formula; case; method; remark; average initial-state O 1s BE shift vs. the same atoms in the defect-free cell [eV]
amorphous 2:1:1 indium-gallium-zinc oxide; "19 O atoms (those within 4 Å of the defect) at an O vacancy with one H 2.9 Å away (charge -1; as H on metal; the missing O was bonded to 2 In, 1 Ga and 1 Zn; the metals nearest to the vacant site are Ga at 1.6 Å, In at 1.9 Å, Zn at 2.3 Å, In at 2.3 Å and Zn at 3.0 Å)"; DFT-r2SCAN; "not checked against measurements; a learned potential made the glass; it may ionize in a larger cell; metals trap two of the electrons, and in HSE06 such forms are almost never as stable as charge +1; without the cell's charged background, about 0.2 eV higher per unit of positive charge"; -0.08
In2O3 in the amorphous phase; "12 O atoms (those within 4 Å of the defect) at an O vacancy (charge +2; the missing O was bonded to 3 In; nearest metals In at 2.3 Å, In at 2.3 Å, In at 2.6 Å, In at 3.0 Å and In at 3.5 Å)"; DFT-r2SCAN; "not checked against measurements; a learned potential made the glass; includes a lasting rearrangement of the glass; without the cell's charged background, about 0.2 eV higher per unit of positive charge"; 0.13
amorphous In-Zn oxide (In:Zn = 1:2); "11 O atoms (those within 4 Å of the defect) at interstitial H (charge -1; as H on metal; nearest metals Zn at 1.6 Å, Zn at 1.7 Å, In at 2.8 Å, Zn at 2.8 Å and Zn at 3.3 Å)"; DFT-r2SCAN; "not checked against measurements; a learned potential made the glass; usually not the lowest form at this charge; without the cell's charged background, about 0.2 eV higher per unit of positive charge"; -0.15
amorphous gallium zinc oxide with an atomic Ga:Zn ratio of 2:1; "14 non-hydroxyl O atoms (those within 4 Å of the defect) at interstitial H (charge +1; as a hydroxyl; nearest metals Ga at 2.3 Å, Zn at 2.4 Å, Ga at 2.5 Å, Ga at 2.5 Å and Zn at 2.6 Å)"; DFT-r2SCAN; "not checked against measurements; a learned potential made the glass; without the cell's charged background, about 0.2 eV higher per unit of positive charge"; 0.17